DFT results

* 4H-silicon carbide, Cl-Ga pair (Cl_C–Ga_Si), 4H polytype, charge -1, spin 1/2, on the hexagonal site of C and the hexagonal site of Si, about C1 symmetry, nucleus: Cl with 2 Si at 2.15 to 2.45 Å and 1 Ga at 2.32 Å, part of the defect, 2.45 Å from the atom with the most spin: PBEsol on HSE06 geometries ³⁵Cl quadrupole coupling constant -16.3 MHz, integrated spin magnetization in the atom's Voronoi volume 0.018 electrons
* cubic Y2O3 (space group Ia-3), Cl on O's site, charge 0, spin 1/2, about C1 symmetry, nucleus: Cl with 4 Y at 2.53 to 2.75 Å and 1 O at 2.89 Å, part of the defect, 2.64 Å from the atom with the most spin: DD-PBE0 on HSE06 geometries ³⁵Cl quadrupole coupling constant -5.44 MHz, integrated spin magnetization in the atom's Voronoi volume 0.008 electrons